Calculated properties

| formula | symmetry | method | result |
|---|---|---|---|
| Eu₃In₂P₄ | Pnnm, #58 | r2SCAN+rVV10 | 5d-projected local density of states at the Fermi level per eV per europium atom 0.077; 4f-projected local density of states at the Fermi level per eV per europium atom 0.23; 5s-projected local density of states at the Fermi level per eV per indium atom 0.026; 5p-projected local density of states at the Fermi level per eV per indium atom 0.019; 3p-projected local density of states at the Fermi level per eV per phosphorus atom 0.046 |
| Hf2BBi | P63/mmc | r²SCAN | free-carrier plasma frequency 4.81 eV; RMS Fermi velocity 5.86 ×10⁵ m/s; interconnect figure of merit ρλ 13.8 ×10⁻¹⁶ Ω m²; ωp,min 3.97 eV; maximum plasma frequency 5.17 eV; ρ × λ (best axis) 12.8 ×10⁻¹⁶ Ω m² |
| EuRu₂Si₂ | I4/mmm, #139 | r²SCAN | single-crystal elastic constant C11 243 GPa; single-crystal elastic constant C12 94.5 GPa; single-crystal elastic constant C13 62.3 GPa; single-crystal elastic constant C33 140 GPa; single-crystal elastic constant C44 72.0 GPa; single-crystal elastic constant C66 113 GPa |
| Ti₆Pd₅Cu | Immm, #71 | r²SCAN | number of electrons in occupied 3d states per Ti atom 2.9; occupied Ti 3d band center relative to the Fermi level -1.75 eV; number of electrons in occupied 4d states per Pd atom 9.2; occupied Pd 4d band center relative to the Fermi level -3.86 eV; number of electrons in occupied 3d states per Cu atom 9.6; occupied Cu 3d band center relative to the Fermi level -3.32 eV |
| MnVF₄ | Cmmm, #65 | r2SCAN+U | net magnetization 0.33 μ_B/atom |
| Pd₆CuSe₂ | Fmmm, #69 | r²SCAN | optical absorption per unit volume of a small spherical particle in water between 400 and 700 nm 19 μm²/μm³; optical absorption per unit volume of a small spherical particle in water between 700 and 1350 nm 5.0 μm²/μm³ |
| LiAuAl | P6₃/mmc, #194 | r²SCAN | zz component of the Li electric-field-gradient tensor in its principal axis system 0.01 ×10²¹ V/m²; zz component of the Al electric-field-gradient tensor in its principal axis system 2.04 ×10²¹ V/m²; ηQ(Al) 0.00; absolute value of the nuclear quadrupole coupling constant of aluminum 7.24 MHz; highest NQR transition frequency for Al 2.17 MHz |
| Bi(CO3)F | P-62m | r2SCAN shifted to the HSE06 gap with spin–orbit coupling | refractive index for 589 nm light polarised normal to the c axis 2.02; refractive index n in the crystallographic c direction at λ = 589 nm 2.27 |
| Ba₂NdRuO₆ | Fm3̄m, #225 | r2SCAN shifted to the HSE06 gap | α_dir(589 nm) 0.00 per μm; limiting efficiency of a 0.5-micrometre-thick solar cell based on the direct absorption spectrum 5.1 % |
| SrLaAuTeSe₂ | Cmcm, #63 | r2SCAN+rVV10 | average Bader charge of Sr 1.52 e; average Bader charge of La 1.80 e; average Bader charge of Au -0.37 e; average Bader charge of Te -0.81 e; average Bader charge of Se -1.07 e |
| Ti₅RhPd₄ | P4/mmm, #123 | r²SCAN | shear modulus G 60.8 GPa; elastic modulus (E) 163 GPa; Poisson's ratio (μ) 0.34; ρ 8.32 g/cc; bulk modulus of elasticity 170 GPa; AU 0.96 |
| K₂Zn₂BiSb | P6̄m2, #187 | r2SCAN+rVV10 | closest Zn–Bi contact distance 2.64 angstrom; closest Zn–Sb contact distance 2.64 angstrom; closest K–Zn contact distance 3.69 angstrom |
| CaY₂Cu₂ | P4/mbm, #127 | r²SCAN | Re(ε) at 633 nm -9.0; optical dielectric constant (imaginary part, 633 nm) 9.8 |
| Ti₄Nb₃Al | P4/mmm, #123 | r²SCAN | largest sphere-integrated spin magnetic moment 0.73 Bohr magnetons |
| Co₃Ni₂Ir₃ | C2/m, #12 | r²SCAN | number of electrons in occupied 3d states per Co atom 7.7; occupied Co 3d band center relative to the Fermi level -2.84 eV; number of electrons in occupied 3d states per Ni atom 8.8; occupied Ni 3d band center relative to the Fermi level -2.25 eV; number of electrons in occupied 5d states per Ir atom 8.0; occupied Ir 5d band center relative to the Fermi level -3.56 eV |
| Ti₂IrPdCu₂In₂ | P4̄m2, #115 | r²SCAN | Re(ε) at 633 nm 1.7; optical dielectric constant (imaginary part, 633 nm) 20 |